Calculated properties

crystal & case & theory & remark & result \\
\hline
AlMe3 adsorbed on bare amorphous Al2O3 & coverage 0.90 per nm², intact & ωB97M-V//r2SCAN+rVV10 & not checked against measurements; one small patch, and a learned potential made the glass; counts from the monomer, though the vapour can be largely dimers; at best metastable, as a reacted form is lower in r2SCAN+rVV10 & energy of adsorption, negative when adsorption is favorable -2.54 eV \\
Mo + W system (two neutral atoms in free space) & lowest electronic state found, relative to the separate atoms & scalar-relativistic CCSD(T) & not checked against measurements; lacks spin-orbit coupling, which matters here & energy relative to the separated atoms at R = 1.6 Å 2.258 eV; energy relative to the separated atoms at R = 1.8 Å -3.742 eV \\
4H-silicon carbide & point defect Feᵢ, in its lowest form at each charge & HSE06 & not checked against measurements & P_min (q = +1, E_F at VBM), lowest principal value of the elastic dipole tensor P_ij (P > 0 for expansion) 8.2 eV; intermediate principal value of the force dipole tensor (elastic dipole, positive for dilation of the crystal) in the +1 charge state, E_F at the valence band top 16.0 eV; largest eigenvalue of the defect force-dipole tensor at charge +1, with the Fermi level at the valence band edge (positive when the defect expands the lattice) 16.0 eV \\
non-crystalline InGaZnO₄ & Zn atom (bonded to 4 O; 2.20 Å from the defect) at an O vacancy (charge 0; the missing O was bonded to 3 In and 1 Zn; nearest metals In at 1.3 Å, In at 2.1 Å, Zn at 2.2 Å, In at 2.9 Å and Ga at 3.0 Å) & HSE06 on r2SCAN geometries & such values missed their lab check; a learned potential made the glass & C_Q(⁶⁷Zn) -18.3 MHz \\
diffusion of the Al self-interstitial in bulk Al3Sc & - & r2SCAN+rVV10 & the same calculation in r2SCAN missed its lab check & migration barrier E_m 0.07 eV \\
amorphous SiO₂ with 4.1 OH/nm² & MoO2Cl2 adsorbed on a full inhibitor layer of (diethylamino)trimethylsilane (bound by SiMe3(NEt2) + H* → SiC3H9* + C4H11N; 2.8 per nm²), less one molecule per cell,, 1.45 nm² cell & transition-state theory on r2SCAN+rVV10 & not checked against measurements; one patch of a glass that a learned potential made; the slab has a lower form; with estimated vibrations & log10(k_des/s⁻¹) for molecular desorption at 250 °C 12.0 \\
HF adsorbate on Si-terminated RhSi(011) with the MnP structure (lattice axes b < a < c) & - & r2SCAN+rVV10//rev-vdW-DF2 & the same calculation in rev-vdW-DF2 missed its lab check on binding energies & harmonic ΔG_ads at 200 °C, 10 Pa 0.58 eV; harmonic ΔG_ads at 300 °C, 10 Pa 0.77 eV; harmonic ΔG_ads at 400 °C, 10 Pa 0.95 eV \\
SiH₃SiHSiH₃ on Ni-terminated δ-Ni₂Si(100), axes b < a < c & - & optB88-vdW//rev-vdW-DF2 & the same calculation in rev-vdW-DF2 missed its lab check; a bond is so stretched that an adsorbate may be little more than its pieces; some starts fell apart, so it may be short-lived & reaction energy of formation from gaseous SiH₄ and gaseous H₂ -3.27 eV \\